Computed values

Compound, System, Method, Remark, Result
V_O near the a-SiO2/β-Ga2O3(-201) interface, "0.9 Å from interface 2 on the β-Ga2O3 side, 3-fold Ga-coordinated site", HSE06 hybrid DFT, one site in one model, "net magnetic moment (spin only) in charge state +1 1 μ_B; shortest distance between Ga atoms on opposite sides of the vacancy, charge state +1 3.01 Å; peak single-atom spin from Hirshfeld population analysis, on Ga, in the +1 charge state 0.44 μ_B"
O interstitial near the amorphous HfO2/amorphous InGaZn4O7 interface, "site in a-InGaZn4O7 at 4.0 Å from interface no. 2, bound to 1 O in the +2 state and to 4 Zn in the -2 state", HSE06 hybrid DFT, one site in one model, "net magnetic moment (spin only) in charge state -1 1 μ_B; closest-neighbor bond length of the O atom, to Zn, charge state -1 1.971 Å; IAO-based partial atomic charge on O at total charge -1 -0.93 e; peak single-atom spin from Hirshfeld population analysis, on O, in the -1 charge state 0.69 μ_B"
Ga dangling bond (backed by two As and one O) with Si in place of the Ga near the interface of Al2O3 on Ga-terminated GaAs(001), "0.5 Å from interface 2 on the GaAs side, bottom cation-terminated GaAs(001) surface in contact with Al2O3", HSE06 hybrid DFT, one site in one model, "net magnetic moment (spin only) in charge state -1 1 μ_B; closest-neighbor bond length of the Si atom, to As, charge state -1 2.420 Å; IAO-based partial atomic charge on Si at total charge -1 0.07 e; peak single-atom spin from Hirshfeld population analysis, on Si, in the -1 charge state 0.50 μ_B"
S on Si's site with added H near the interface of Si3N4 on Si(001), 3.3 Å into the Si from interface 1, HSE06 hybrid DFT, one site in one model, "net magnetic moment (spin only) in charge state +2 1 μ_B; peak single-atom spin from Hirshfeld population analysis, on Si, in the +2 charge state 0.38 μ_B"
nitrogen substituting for oxygen near the interface of amorphous SiO2 on amorphous InGaZnO4, "0.3 Å deep in the a-SiO2 layer measured from interface 1, bonded to 1 In, 1 Si and 1 Zn", HSE06 hybrid DFT, one site in one model; its depth differs with its charge, "net magnetic moment (spin only) in charge state +4 1 μ_B; closest-neighbor bond length of the N atom, to O, charge state +4 1.320 Å; IAO-based partial atomic charge on N at total charge +4 0.01 e; peak single-atom spin from Hirshfeld population analysis, on N, in the +4 charge state 0.58 μ_B"
vacant oxygen site near the boundary between the Al2O3 overlayer and arsenic-terminated In0.5Ga0.5As(001), "3.6 Å into the amorphous Al2O3 from interface 2, the lower As-terminated (001) face of In0.5Ga0.5As against Al2O3, at a site bonded to 3 Al", HSE06 hybrid DFT, one site in one model, "net magnetic moment (spin only) in charge state +2 0.00 μ_B; shortest distance between Al atoms on opposite sides of the vacancy, charge state +2 3.40 Å"
"single B atom on free-standing monolayer 1H-WSe2 with two Se vacancies, one per face, as close together as possible", at its landing site, RPBE-D3(0) on r2SCAN+rVV10 geometries, bonds of the sheet break open, total spin magnetic moment 1 μ_B
"O vacancy with 2 neighboring O replaced by 2 N, near the a-Al2O3/a-InGaZnO4 interface", "a-Al2O3 side of interface 1, d = 5.1 Å", HSE06 hybrid DFT, one site in one model; the defect moves or rebonds away from this site, net magnetic moment (spin only) in charge state +6 0.00 μ_B